First-principles data

crystal; case; functional; remark; result
octafluorocyclobutane adsorbed on bare AlN(10-10); coverage 1.08 per nm², intact; r2SCAN+rVV10; -; "distortion energy of the surface on adsorption 0.02 eV; molecular deformation energy on adsorption 0.05 eV; ΔE_int of the deformed adsorbate and slab -0.69 eV; nonlocal correlation contribution to the adsorption energy (dispersion) -0.32 eV"
aniline adsorbed on chlorinated α-Al2O3(0001), with 5.1 terminal Cl and 5.1 bridging OH per nm²; coverage 0.73 per nm², intact; r2SCAN+rVV10; "distant slab atoms move, so it may depend on the cell's size; at best metastable, as a reacted form is lower in r2SCAN+rVV10"; "distortion energy of the surface on adsorption 1.20 eV; molecular deformation energy on adsorption 0.33 eV; ΔE_int of the deformed adsorbate and slab -2.40 eV; nonlocal correlation contribution to the adsorption energy (dispersion) -0.46 eV"
C2H4 on GaN(0001) where each top Ga atom carries either OH (three in four) or H2O (one in four); coverage 0.95 per nm², intact; r2SCAN+rVV10; "the slab has an unscreened polarization field; the surface is metastable, as it has a lower form"; "distortion energy of the surface on adsorption 0.03 eV; molecular deformation energy on adsorption 0.00 eV; ΔE_int of the deformed adsorbate and slab -0.32 eV; nonlocal correlation contribution to the adsorption energy (dispersion) -0.14 eV; ZPE change on adsorption 0.03 eV; maximum harmonic frequency of the adsorbate 3225 cm^-1"
EtSH adsorbed on Ge(111), with one H on each top Ge atom; coverage 0.80 per nm², intact; r2SCAN+rVV10; -; "distortion energy of the surface on adsorption 0.01 eV; molecular deformation energy on adsorption 0.00 eV; ΔE_int of the deformed adsorbate and slab -0.27 eV; nonlocal correlation contribution to the adsorption energy (dispersion) -0.19 eV"
Cl2 adsorbed on amorphous HfO2 with 6.7 F per nm²; coverage 0.84 per nm², intact; r2SCAN+rVV10; "one small patch, and a learned potential made the glass; the surface is metastable, as it has a lower form"; "distortion energy of the surface on adsorption 0.05 eV; molecular deformation energy on adsorption 0.01 eV; ΔE_int of the deformed adsorbate and slab -0.73 eV; nonlocal correlation contribution to the adsorption energy (dispersion) -0.30 eV; ZPE change on adsorption 0.02 eV; maximum harmonic frequency of the adsorbate 472 cm^-1"
PH3 adsorbed on bare Cu(110); coverage 0.93 per nm², intact; r2SCAN+rVV10; -; "distortion energy of the surface on adsorption 0.03 eV; molecular deformation energy on adsorption 0.06 eV; ΔE_int of the deformed adsorbate and slab -1.21 eV; nonlocal correlation contribution to the adsorption energy (dispersion) -0.23 eV; ZPE change on adsorption 0.05 eV; maximum harmonic frequency of the adsorbate 2397 cm^-1"
ZnEt2 adsorbed on bare 4H-SiC(11-20); coverage 0.93 per nm², intact; r2SCAN+rVV10; at best metastable, as a reacted form is lower in r2SCAN+rVV10; "distortion energy of the surface on adsorption 1.15 eV; molecular deformation energy on adsorption 3.22 eV; ΔE_int of the deformed adsorbate and slab -7.39 eV; nonlocal correlation contribution to the adsorption energy (dispersion) -0.58 eV"
InMe3 adsorbed on hydroxylated monoclinic ZrO2(001), with 7.5 bridging OH per nm²; coverage 0.93 per nm², intact; r2SCAN+rVV10; -; "distortion energy of the surface on adsorption 0.19 eV; molecular deformation energy on adsorption 0.16 eV; ΔE_int of the deformed adsorbate and slab -1.53 eV; nonlocal correlation contribution to the adsorption energy (dispersion) -0.44 eV"
Ru(EtCp)2 adsorbed on θ-TaN(0001), with a full layer of NH in the places of the next N; coverage 1.12 per nm², intact; r2SCAN+rVV10; an idealized termination; "distortion energy of the surface on adsorption 0.04 eV; molecular deformation energy on adsorption 0.01 eV; ΔE_int of the deformed adsorbate and slab -0.97 eV; nonlocal correlation contribution to the adsorption energy (dispersion) -0.82 eV"
WCl5 adsorbed on bare wurtzite ZnO(10-10); coverage 0.75 per nm², intact; r2SCAN+rVV10; a bond of the surface opens; "distortion energy of the surface on adsorption 4.74 eV; molecular deformation energy on adsorption 4.59 eV; ΔE_int of the deformed adsorbate and slab -13.10 eV; nonlocal correlation contribution to the adsorption energy (dispersion) -0.68 eV; ZPE change on adsorption 0.04 eV; maximum harmonic frequency of the adsorbate 391 cm^-1"
OH adsorbed on InP(100)-(2×2), ending in P dimers with one H each; coverage 0.72 per nm², intact; r2SCAN+rVV10; a bond of the surface opens; "distortion energy of the surface on adsorption 2.29 eV; molecular deformation energy on adsorption 0.01 eV; ΔE_int of the deformed adsorbate and slab -4.74 eV; nonlocal correlation contribution to the adsorption energy (dispersion) -0.05 eV; ZPE change on adsorption 0.13 eV; maximum harmonic frequency of the adsorbate 3385 cm^-1"
ZnEt2 adsorbed on bare tetragonal W2N(001), of the β-Mo2N type; coverage 0.68 per nm², intact; r2SCAN+rVV10; "the surface is metastable, as it has a lower form; at best metastable, as a reacted form is lower in r2SCAN+rVV10"; "distortion energy of the surface on adsorption 0.23 eV; molecular deformation energy on adsorption 0.92 eV; ΔE_int of the deformed adsorbate and slab -3.72 eV; nonlocal correlation contribution to the adsorption energy (dispersion) -0.68 eV"
HNMe2 adsorbed on Si(111), with one F on each top Si atom; coverage 0.87 per nm², intact; r2SCAN+rVV10; an idealized termination; "distortion energy of the surface on adsorption 1.77 eV; molecular deformation energy on adsorption 0.08 eV; ΔE_int of the deformed adsorbate and slab -2.51 eV; nonlocal correlation contribution to the adsorption energy (dispersion) -0.32 eV"